With r2SCAN ΔSCF on r2SCAN+rVV10 geometries, we obtain for an O atom (in C4H13N2O3Si; bonded to H and O; accepting an H bond from O, donating an H bond to O) of the adsorbed product of the step O-SiH(NMe2)2* + O3 → O-Si(NMe2)2(OOOH)* (earlier: SiH(NMe2)3 binds at O-H and loses NMe2 as HNMe2) on α-cristobalite SiO2(101) with 4.9 single silanols per nm² (coverage 0.61 per nm²) (remark: its lab check passed, but had no case like this; the product may have lower forms; less sure, as electrons probably drifted into a level that the hole pulls down) an O 1s core ionization energy (relative to the vacuum level of the surface with no adsorbate, calibrated using one experimental peak) of 539.79 eV, a binding energy offset of the oxygen 1s photoemission peak from the substrate's own peak of 1.82 eV and a relaxation contribution to the O 1s chemical shift with respect to the substrate peak of -0.20 eV.

Calculations on an O atom (bonded to C and Si) of intact adsorbed SiPh(OMe)3 on clean Mo(110) surface (surface concentration Γ = 0.65 nm⁻²) with r2SCAN ΔSCF on r2SCAN+rVV10 geometries (remark: its lab check passed, but had no case like this; the hole is probably overscreened in this small cell; a charge-transfer final state, so the main line may lie higher) yield an O 1s BE (vs. E_F, one-point calibration to experiment) of 533.21 eV.

Calculations on an O atom (bonded to C; O-C 1.15 Å; one of 2 alike) of intact adsorbed dicobalt hexacarbonyl tert-butylacetylene on clean (110) surface of RuAl (surface concentration Γ = 1.00 nm⁻²) with r2SCAN ΔSCF on r2SCAN+rVV10 geometries (remark: its lab check passed, but had no case like this; partly dissociated, with a bond stretched by over 18%; at best metastable, as a reacted form is lower; a charge-transfer final state, so the main line may lie higher) yield an O 1s BE (vs. E_F, one-point calibration to experiment) of 532.19 eV.

With PBEsol ΔSCF on r2SCAN+rVV10 geometries, we obtain for a surface O atom (bonded to Zr, and to Zr of the adsorbate; 0.6 Å above the adsorbate-free surface's top heavy atom; one of 2 alike) beside the adsorbed product of the step O-H* + (O)2Zr(NMe2)2* → (O)3Zr(NMe2)* + HNMe2 (earlier: Zr(NMe2)4 binds at O-H and loses NMe2 as HNMe2, then the grafted group loses NMe2 as HNMe2 to another O-H) on (-111)-oriented monoclinic ZrO2 after surface hydroxylation (4.5 × 10¹⁴ OH/cm² in bridging sites) (surface concentration Γ = 0.75 nm⁻²) (remark: its lab check passed, but had no case like this; the product may have lower forms) an O 1s core ionization energy (relative to the vacuum level of the surface with no adsorbate, calibrated using one experimental peak) of 534.00 eV and a binding energy offset of the oxygen 1s photoemission peak from the substrate's own peak of -0.83 eV.

Calculations on a surface O atom (bonded to Hf, and to W of the adsorbate; 2.6 Å below the adsorbate-free surface's top heavy atom) beside intact adsorbed WF6 on non-crystalline HfO2 carrying 6.7 fluorine atoms per nm² of surface (surface concentration Γ = 0.84 nm⁻²) with HSE06 ΔSCF on r2SCAN+rVV10 geometries (remark: its lab check passed, but had no case like this; one small patch, and a learned potential made the glass; the surface is metastable, as it has a lower form; a bond of the surface opens) yield an O 1s core ionization energy (relative to the vacuum level of the surface with no adsorbate, calibrated using one experimental peak) of 536.67 eV and a binding energy offset of the oxygen 1s photoemission peak from the substrate's own peak of 1.05 eV.

Calculations on an O atom (bonded to C; one of 2 alike) of intact adsorbed CoCp(CO)2 on Ir(111), with a quarter layer of O in fcc hollows (2×2) (coverage 0.98 per nm²) with RPBE ΔSCF on r2SCAN+rVV10 geometries (remark: its lab check passed, but had no case like this; at best metastable, as a reacted form is lower; a bond of the surface opens) yield an O 1s BE (vs. E_F, one-point calibration to experiment) of 531.12 eV.

With r2SCAN ΔSCF on r2SCAN+rVV10 geometries, we obtain for an O atom (in OH; bonded to H, and to 2 Ga of the surface) of the adsorbed product of the step H2O → OH* + H* (H2O dissociates at a bond to H) on beta-Ga2O3 (010) (clean surface) (surface concentration Γ = 0.73 nm⁻²) (remark: its lab check passed, but had no case like this; the surface is metastable, as it has a lower form; the product may have lower forms) an O 1s core ionization energy (relative to the vacuum level of the surface with no adsorbate, calibrated using one experimental peak) of 538.30 eV, a binding energy offset of the oxygen 1s photoemission peak from the substrate's own peak of 1.96 eV, an O 1s CLS in the initial-state approximation, relative to the substrate peak of 1.16 eV and a relaxation contribution to the O 1s chemical shift with respect to the substrate peak of 0.80 eV.

Calculations on a surface O atom (bonded to H and 3 Mg, and to Ti of the adsorbate; 0.2 Å above the adsorbate-free surface's top heavy atom; one of 2 alike) beside the adsorbed product of the step O-H* + TiCl4 → O-TiCl3* + HCl on OH-terminated MgO(111) with a bridging OH density of 13.1 nm⁻² (surface concentration Γ = 1.09 nm⁻²) with r2SCAN ΔSCF on r2SCAN+rVV10 geometries (remark: its lab check passed, but had no case like this; the product may have lower forms) yield an O 1s core ionization energy (relative to the vacuum level of the surface with no adsorbate, calibrated using one experimental peak) of 534.45 eV, a binding energy offset of the oxygen 1s photoemission peak from the substrate's own peak of 2.22 eV, an O 1s CLS in the initial-state approximation, relative to the substrate peak of 1.95 eV and a relaxation contribution to the O 1s chemical shift with respect to the substrate peak of 0.27 eV.

With HSE06 ΔSCF on r2SCAN+rVV10 geometries, we obtain for an O atom (in C5HF6O2; bonded to C, and to 2 Zn of the surface) of reacted hexafluoroacetylacetone (enol) (split into C5HF6O2 (on Zn) and H (on O)) on fluorinated wurtzite ZnO(10-10), with 11.9 F per nm² (coverage 0.75 per nm²) (remark: its lab check passed, but had no case like this; the surface is metastable, as it has a lower form; other products may be lower) an O 1s core ionization energy (relative to the vacuum level of the surface with no adsorbate, calibrated using one experimental peak) of 538.69 eV and a binding energy offset of the oxygen 1s photoemission peak from the substrate's own peak of 1.44 eV.

With r2SCAN ΔSCF on r2SCAN+rVV10 geometries, we obtain for an O atom (in C6H14O3V; bonded to C and V; accepting an H bond from O; one of 2 alike) of the adsorbed product of the step O-H* + VO(OiPr)3 → O-VO(OiPr)2* + iPrOH on hydroxylated α-Al2O3(0001), with 15.3 bridging OH per nm² (coverage 0.73 per nm²) (remark: its lab check passed, but had no case like this; the product may have lower forms) an O 1s core ionization energy (relative to the vacuum level of the surface with no adsorbate, calibrated using one experimental peak) of 536.00 eV, a binding energy offset of the oxygen 1s photoemission peak from the substrate's own peak of 1.76 eV, an O 1s CLS in the initial-state approximation, relative to the substrate peak of 2.19 eV and a relaxation contribution to the O 1s chemical shift with respect to the substrate peak of -0.43 eV.

With HSE06 ΔSCF on r2SCAN+rVV10 geometries, we obtain for a surface O atom (bonded to 2 Ta; accepting an H bond from N; 1.9 Å below the adsorbate-free surface's top heavy atom) beside reacted Hf(NMe2)4 (turned into C8H26HfN4 (with H2 from the slab, on O)) on amorphous Ta2O5 with 4.7 OH per nm² (coverage 0.79 per nm²) (remark: its lab check passed, but had no case like this; one small patch, and a learned potential made the glass; the surface is metastable, as it has a lower form; other products may be lower) an O 1s core ionization energy (relative to the vacuum level of the surface with no adsorbate, calibrated using one experimental peak) of 535.05 eV and a binding energy offset of the oxygen 1s photoemission peak from the substrate's own peak of -0.26 eV.

With HSE06 ΔSCF on r2SCAN+rVV10 geometries, we obtain for a surface O atom (bonded to H and Ti, and to Zr of the adsorbate; donating an H bond to O; 0.1 Å below the adsorbate-free surface's top heavy atom) beside reacted Zr(NMe2)4 (turned into C8H26N4Zr (with H2 from the slab, on O)) on hydroxylated anatase TiO2(001), with 4.7 terminal OH per nm² (coverage 0.78 per nm²) (remark: its lab check passed, but had no case like this; the real surface's full reconstruction is left out; other products may be lower) an O 1s core ionization energy (relative to the vacuum level of the surface with no adsorbate, calibrated using one experimental peak) of 537.06 eV and a binding energy offset of the oxygen 1s photoemission peak from the substrate's own peak of 1.30 eV.